DFT results

With LDA, we obtain for AlInGa2S6 in R3 a bulk modulus of 100 GPa.
Calculations on W₂MoO₉ in Cmmm with r2SCAN yield a bulk modulus of 188 GPa.